Calculated properties

When Hg on Si's site in α-quartz SiO2 (P3221) (charge -1, spin 1/2, about C2 symmetry, nucleus: O with 2 Si at 1.60 to 1.63 Å, 4.66 Å from the atom with the most spin, mean of 2 alike) is calculated with DD-PBE0 on HSE06 geometries, the isotropic ¹⁷O hyperfine constant A_iso is -6.53 MHz, the ¹⁷O anisotropic hfi parameter (A∥ − a)/2 is -1.70 MHz, the ¹⁷O NQCC is -5.39 MHz and the spin density integrated over the atom's Voronoi cell is 0.009 electrons.
When vacancy-mediated Ge diffusion in niobium trialuminide (NbAl3) (I4/mmm) (substituting for Al, as a complex with a vacant Al site) is calculated with RPBE on r2SCAN geometries (remark: not checked against measurements), the solute–vacancy binding energy (positive = attractive) is 0.36 eV.
When a Si atom (bonded to 3 O at 1.61 to 1.65 Å and 1 S at 2.13 Å; bonded to the added S; 0.2 Å into the amorphous SiO2 from the interface) at an O vacancy with added S (charge 0; 0.7 Å into the amorphous InGaZnO4 from the interface) in a stack of amorphous SiO2 on amorphous InGaZnO4 is calculated with HSE06 (remark: one small model of the interface), the IAO atomic charge of silicon in the electronic ground state is 1.56 e.
When the gas-phase reaction HfCpH3 → HfCpH2 + H is calculated with a collision-limit estimate on ωB97M(2)//PBE0-D3(BJ) (remark: not checked against measurements), the common logarithm of an upper bound on the high-pressure-limit rate constant in s⁻¹ at 200 °C is -19.9, the common logarithm of an upper bound on the high-pressure-limit rate constant in s⁻¹ at 300 °C is -13.5 and the common logarithm of an upper bound on the high-pressure-limit rate constant in s⁻¹ at 400 °C is -8.9.
When a pair made of a Si dopant on a Hf site and a Nb dopant on a Hf site in monoclinic hafnium dioxide (total magnetization (μB): 1 for q = 0, 2 for q = -1, metastable minimum for q = -1) is calculated with DD-r2SCAN (remark: such barriers missed their lab check, and real ones can be far lower), the electron capture barrier from Marcus theory (initial charge state 0) is 0.02 eV.
We ran harmonic transition-state theory on RPBE//rev-vdW-DF2 on the reaction Rh(C2H4)2(acac)* → Rh(C2H4)2* + acac* on Rh(111) precovered with 11.4 Al per nm² (1.57 nm² cell, acac: acetylacetonate) (remark: the layer has a lower arrangement that the search missed; the surface itself rearranges; the search may have missed a lower arrangement of the layer; may be too fast, as any rise to the separated fragments isn't counted) and found that its log10 of the reaction probability per gas-surface collision at 300 °C is 0.0.
We ran HSE06 on r2SCAN geometries on an O atom (bonded to 1 In, 1 Ga and 1 Zn; 2.98 Å from the defect) at interstitial H (charge -1; as H on metal; nearest metals Ga at 1.8 Å, Zn at 1.8 Å, Zn at 2.8 Å, In at 2.9 Å and Ga at 3.1 Å) in amorphous In-Ga-Zn-O (In:Ga:Zn = 1:3:2) (remark: such values missed their lab check; a learned potential made the glass; usually not the lowest form at this charge) and found that its C_Q(¹⁷O) is 5.49 MHz.
We ran r²SCAN on a Zn atom (bonded to 4 O; 3.60 Å from the defect) at interstitial H (charge -1; as H on metal; nearest metals Ga at 1.5 Å, Ga at 2.7 Å, Ga at 2.8 Å, Ga at 3.2 Å and Zn at 3.3 Å) in amorphous InGaZnO4 of low density (5.53 g/cm³) (remark: such values missed their lab check; a learned potential made the glass; usually not the lowest form at this charge; includes a lasting rearrangement of the glass) and found that its ⁶⁷Zn C_Q is -11.7 MHz and its electric field gradient asymmetry parameter is 0.59.
We ran r²SCAN on a Ga atom (bonded to 4 O; 2.33 Å from the defect) at interstitial H (charge -1; as a hydroxyl; nearest metals Ga at 2.3 Å, Ga at 2.4 Å, Ga at 2.6 Å, Ga at 3.0 Å and In at 3.3 Å) in amorphous In-Ga oxide (In:Ga = 1:2) (remark: not checked against measurements; a learned potential made the glass; metals trap two of the electrons, and in HSE06 such forms are almost never as stable as charge +1; without the cell's charged background, about 0.2 eV higher per unit of positive charge; with the core hole its sign may differ) and found that its initial-state ΔBE(Ga 1s) vs. the Ga mean in the defect-free film is 0.01 eV and its Ga 1s binding energy shift in the initial-state approximation, relative to the same atom without the defect is 0.20 eV.
When one impact of a neutral 50 eV Ar atom on bare Mo(110) (incident along the normal, aimed at a point 0.1 Å from the highest Mo atom, on a line that passes 0.10 Å from Mo at the top and 1.47 Å from Mo 2.1 Å below the top, slab at 0 K, depths below the host's highest atom, negative above it) is calculated with r2SCAN molecular dynamics (remark: one trajectory, not a mean), the E_kin of the slab at 566.6 fs is 7.24 eV.
When an N atom (bonded to 2 C and Zr, and to Ru of the surface; one of 2 alike) of intact adsorbed ZrCp(NMe2)3 on clean Ru(0001) surface (adsorbate coverage of 0.99 per nm²) is calculated with PBEsol ΔSCF on r2SCAN+rVV10 geometries (remark: not checked against measurements; partly dissociated, with a bond stretched by over 18%), the core-level N 1s binding-energy shift (relative to N bonded to 2 C and Zr in gaseous ZrCp(NMe2)3, a mean over 3 such atoms, after adding the adsorbate-free surface's work function) is 0.94 eV.
We ran rev-vdW-DF2 on Bi_B–V_N complex in free-standing monolayer h-BN (remark: depends on the cell's size; a lower bound, as the guest's own compounds aren't counted; not checked against measurements) and found that its uncharged-defect formation energy (B-rich, μ_Bi from solid Bi) is 6.77 eV and its uncharged-defect formation energy (N-rich, μ_Bi from solid Bi) is 6.77 eV.